Computed values

With r²SCAN+rVV10, we obtain for the reaction P-O + NH3 → P-NH2 + H-O of one molecule with one P-O bond in phosphosilicate glass with one P to eight Si (modelled as Si32P4O74) (at one 1.59 Å bond picked for a low transition state, with the attacked P bonded to 4 O, and the leaving O to 2 P at an angle of 132° to the bond) (remark: barely checked against measurements; the glass is a bond-switching model; probably about 0.2 eV too low, to judge by coupled cluster on molecules; the highest of 2 saddles; a higher saddle may lie on the way) a TS energy (relative to the isolated molecule and bare glass) of 1.00 eV and a barrier height from the molecule's lowest-energy configuration adjacent to the bond of 1.39 eV.
With r²SCAN, we obtain for the complex formed by nitrogen replacing oxygen and a hydrogen interstitial defect (N_{O}–H_{i}) in wurtzite ZnO (charge 0, Cs symmetry, local vibrational mode: the highest of 3, mainly a stretch of N-H) a kinetic energy distribution (KED) fraction for the H atom in the defect of 0.93, a kinetic energy distribution (KED) fraction for the N atom in the defect of 0.07 and a vibration angle of the defect's H atom with respect to the c-axis of 72 °.
With RPBE//r²SCAN+rVV10, we obtain for the etch step H(g) → H (on the site's own Si), with the surface's Ge-Si parted (the first reaction of H• near the Si-Si dimer bond of (*Ge)2(*SiH)SiH; Ge in place of two of the site's Si neighbours) on Si(100)-(2×1):H with one H on each dimer atom (cell area 1.18 nm²) (remark: not checked against measurements) an energy of the product relative to the separated reactants of -1.08 eV.
Calculations on an O atom (bonded to 3 In and 1 Ga; to 3 In without the defect; 3.60 Å from the defect) at an O vacancy (charge 0; the missing O was bonded to 1 In and 2 Ga; nearest metals Ga at 1.6 Å, In at 2.2 Å, Ga at 3.1 Å, Ga at 3.7 Å and In at 3.8 Å) in amorphous In-Ga mixed oxide with a molar In-to-Ga ratio of 1:1 with r²SCAN (remark: not checked against measurements; a learned potential made the glass; with the core hole its sign may differ) yield an initial-state O 1s binding energy relative to the average for oxygen in the defect-free film of 0.11 eV and an initial-state contribution to the O 1s binding energy shift, referenced to the same atom with no defect present of -0.09 eV.